1. BaBiSe2F (P4/nmm): MS2 electron band mass 0.14 m_0
2. AsOF (Cc, No. 9), +1% biaxial strain parallel to (100): r2SCAN+D3(BJ) electron band mass 0.89 m_0
3. K$_{4}$WO$_{5}$ (I4, No. 79), -1% biaxial strain parallel to (110): PBEsol+D3(BJ)-ATM (remark: doubtful) electron band mass 0.83 m_0
4. 2H-ZnSe, -2.25% axial strain in the [1-100] direction: GLLB-SC electron band mass 0.12 m_0; vs experiment: unstrained ZnSe (F-43m): electron mass = 0.14 m_e (298 K)
5. Cd$_{2}$ZnS$_{2}$Se (P3m1, No. 156), at 3 GPa: WC electron band mass 0.10 m_0
6. In$_{4}$Al$_{2}$P$_{5}$As (P3m1, No. 156), +0.8% biaxial strain parallel to (0001): DFT-r2SCAN electron band mass 0.11 m_0
7. KNaTa$_{2}$O$_{6}$ (Amm2, No. 38): DFT-r2SCAN (remark: doubtful) electron band mass 0.42 m_0
8. Li3NbO4 (P2/c): mBJ electron band mass 2.30 m_0
9. Cs4Ca2Cl4IBr3 (Amm2), -0.5% uniaxial strain along [010]: DFT-r2SCAN electron band mass 0.38 m_0
10. CdZrSi$_{2}$O$_{7}$ (C2, No. 5): DFT-r2SCAN electron band mass 0.56 m_0
11. CdPb4S4Se (R3m), +2.25% uniaxial strain along [11-20]: mTASK (remark: doubtful) electron band mass 0.28 m_0
12. cubic InP (F-43m, No. 216): DFT-r2SCAN electron band mass 0.07 m_0; vs experiment: electron mass = 0.077 m_e (conductivity)
13. C6H5FN2 (P-1): DFT (LDA) electron band mass 3.52 m_0
14. C$_{4}$H$_{8}$N$_{10}$O$_{8}$ (P-1, No. 2): rVV10 (remark: doubtful) electron band mass 4.46 m_0
15. BaAgCuSe$_{2}$ (Cmme, No. 67): DFT-HSE06 (remark: doubtful) electron band mass 0.46 m_0
16. y-Y$_{2}$Si$_{2}$O$_{7}$, sheared by +6.75% between the [001] and [010] axes: DFT-PBEsol electron band mass 0.47 m_0
17. ScB$_{4}$P$_{5}$ (I-4, No. 82): DFT-HSE06 electron band mass 0.59 m_0
18. Ga2Si2O7 (C2/m), -1.2% uniaxial strain along [001]: GLLB-SC (remark: doubtful: the differences between the cells may be largely numerical noise or rounding) electron band mass 0.43 m_0
19. MgPb$_{2}$Sn$_{2}$Te$_{5}$ (R3m, No. 160): revTPSS electron band mass 0.19 m_0
20. Sc$_{2}$VAsO$_{8}$ (Amm2, No. 38), in the Sc$_{2}$NbVO$_{8}$ lattice: DFT-PBEsol electron band mass 1.74 m_0
21. Ga$_{2}$SeS (R3m, No. 160): rev-vdW-DF2 electron band mass 0.15 m_0
22. C$_{6}$H$_{8}$B$_{2}$Te$_{4}$ (P-1, No. 2), at 1 GPa: rVV10 electron band mass 0.89 m_0
23. Ba$_{5}$N$_{2}$SeS (Cm, No. 8), in the Sr$_{5}$N$_{2}$SeS lattice: GLLB-SC electron band mass 0.55 m_0
24. CBrAs (R3m, No. 160), -1.5% biaxial strain parallel to (0001): rVV10 (remark: doubtful) electron band mass 0.95 m_0